Calculated properties

Crystal	System	Theory	Result
gaseous Co(CO)(NO)(SMe2)⁺	doublet, cation of: carbonyl(dimethyl sulfide)(nitrosyl)cobalt	ωB97X-D3(BJ)	distance from the cobalt centre to a ligand carbon atom 1.944 Å; r(Co-N) 1.758 Å; r(Co-S) 2.290 Å; bond angle ∠(C–Co–N) 124 °; bond angle ∠(C–Co–S) 102 °; bond angle ∠(N–Co–S) 134 °
the transition state of the gas-phase ligand exchange CoCp(CO)2 + AlH3 → CoH(CO)2 + AlH2Cp	singlet path, step 2 of 2	ωB97X-D3(BJ)	Co-C internuclear distance for the bond broken in going from reactants to products 2.24 Å; Mayer bond order for the cobalt–carbon bond that undergoes cleavage in the reaction 0.72; Al-H internuclear distance for the bond broken in going from reactants to products 1.74 Å; Mayer bond order for the aluminum–hydrogen bond that undergoes cleavage in the reaction 0.42; r_Co–H (bond formed during the reaction) 1.58 Å; Mayer bond order of the new Co–H bond made by the reaction 0.50
gaseous Co(C2H4)2	name: bis(ethylene)cobalt	ωB97X-D3(BJ)	distance from the cobalt centre to a ligand carbon atom 1.993 Å; C2H4-Co-C2H4 angle 180 degrees
gas-phase ligand-exchange reaction Co(CH2CHCH2)(CO)3 + Si2H6 → CoH(CO)3 + CH2CHCH2SiH2SiH3	-	ωB97X-D3(BJ)	bond length r(Co–C) (reactant 1, reacting bond) 1.99 Å; Mayer bond order in reactant 1 of the Co–C bond involved in the reaction 1.93; Co Hirshfeld charge (first reactant) -0.02 e; Si–H bond length (reacting bond, second reactant) 1.49 Å; Mayer bond order of the reacting Si-H bond in the second reactant 0.95; Hirshfeld partial charge on Si at the reaction site of the second reactant 0.2 e
the transition state of the gas-phase reaction CoCp(CO)2 + C6H5OH → Co(OC6H5)(CO)2 + CpH	singlet path; second reactant: a molecular model of a phenolic hydroxyl; surface modeled: an oxidised carbon mask, or a resist	ωB97X-D3(BJ)	r(Co–C) for the bond being broken 2.26 Å; Mayer bond order for the Co-C bond being cleaved 0.65; r(H–O) for the bond being broken 1.32 Å; Mayer bond order for the H-O bond being cleaved 0.29; length of the forming Co–O bond 1.90 Å; Mayer bond index for the forming Co-O bond 0.50
the gas-phase ligand exchange Co(CH2CHCH2)(CO)3 + SiH3N(CH3)2 → Co(N(CH3)2)(CO)3 + SiH3CH2CHCH2	-	ωB97X-D3(BJ)	bond length r(Co–C) (reactant 1, reacting bond) 1.99 Å; Mayer bond order in reactant 1 of the Co–C bond involved in the reaction 1.93; Co Hirshfeld charge (first reactant) -0.02 e; Si–N bond length (reacting bond, second reactant) 1.72 Å; Mayer bond order of the reacting Si-N bond in the second reactant 1.11; Hirshfeld partial charge on the Si atom of the second reactant 0.34 e
gas-phase reaction CoCp(CO)2 + Si(CH3)(OSiH3)3 → Co(CH3)(CO)2 + Si(OSiH3)3(cyclo[CHCHCHCHCH])	second reactant: a molecular model of a methyl; surface modeled: a low-k organosilicate	ωB97X-D3(BJ)	bond length r(Co–C) (reactant 1, reacting bond) 2.06 Å; Mayer bond order in reactant 1 of the Co–C bond involved in the reaction 2.08; Co Hirshfeld charge (first reactant) 0.00 e; Si–C bond length (reacting bond, second reactant) 1.84 Å; Mayer bond order of the reacting Si-C bond in the second reactant 1.22; Hirshfeld partial charge on Si at the reaction site of the second reactant 0.57 e
gas-phase ligand exchange CoCp2 + AlH3 → CoHCp + AlH2Cp	-	ωB97X-D3(BJ)	bond length r(Co–C) (reactant 1, reacting bond) 2.08 Å; Mayer bond order in reactant 1 of the Co–C bond involved in the reaction 2.18; Co Hirshfeld charge (first reactant) 0.12 e; Al–H bond length (reacting bond, second reactant) 1.59 Å; Mayer bond order of the reacting Al-H bond in the second reactant 0.95; Hirshfeld partial charge on the Al atom of the second reactant 0.49 e